DFT results

Calculations on a (001) slab of Nb2MoGe6 (space group C222) (13.4-Å-thick slab) with DFT-r2SCAN yield a work function Φ of 4.15 eV.
Calculations on a (100) slab of Mg2ZrRh (space group I4/mmm) (6.4-Å-thick slab) with DFT-r2SCAN yield a work function Φ of 3.72 eV.
Calculations on the (311) surface of Ta (space group Im-3m) (5.4 Å film) with DFT-r2SCAN yield a work function Φ of 3.78 eV. As measured, Ta (Im-3m) has a work function of 4.2 eV (approximate value).
With DFT-r2SCAN, we obtain for the (101) surface of Ti3Ru2Pt (space group P4/mmm) (5.9 Å film) a work function Φ of 3.77 eV.
With DFT-HSE06, we obtain for a (010) film of Co2Ge3 (about 10 Å thick, with Al for the outermost Ge) a work function Φ of 4.54 eV.
Calculations on the (010) surface of CaLaNiCu (space group Amm2) (5.9 Å film) with HSEsol yield a work function Φ of 3.34 eV.
With DFT-HSE06, we obtain for a (11-20) slab of Sc4C2F (space group R-3m) (4.9-Å-thick slab) a work function Φ of 3.01 eV.
Calculations on a (110) slab of Ru3RhAl4 (space group P4/mmm) (4.2-Å-thick slab) with DFT-HSE06 yield a work function Φ of 4.71 eV.
With DFT-r2SCAN, we obtain for a (11-20) slab of ScAgGe (space group P-6m2) (10.8-Å-thick slab) a work function Φ of 4.26 eV.
Calculations on the (110) surface of AgInBi (space group F-43m) (4.8 Å film) with HSE03 (remark: doubtful) yield a work function Φ of 4.19 eV.
With HISS, we obtain for the (010) surface of TaMoSi (space group Ima2) (6.0 Å film) a work function Φ of 3.92 eV.
With optB86b-vdW, we obtain for the (110) surface of BaCu4P2 (space group C2/m) (11.4 Å film) a work function Φ of 4.54 eV.
With HSE12s, we obtain for a (10-10) slab of CoPtCu4 (space group P-3m1) (6.7-Å-thick slab) a work function Φ of 4.55 eV.
Calculations on a (010) slab of Zr2CoGa (space group P2_1/m) (3.7-Å-thick slab) with r2SCAN+rVV10 yield a work function Φ of 3.98 eV.
Calculations on a (10-10) film of Ti6NiAs2 (about 12 Å thick (on the ordered crystal's own axes), with Zr for the outermost Ti) with DFT-r2SCAN (remark: doubtful) yield a work function Φ of 3.50 eV.
Calculations on a (100) slab of Pt2Al (space group Pnma) (10.8-Å-thick slab) with r2SCAN+SOC yield a work function Φ of 4.70 eV.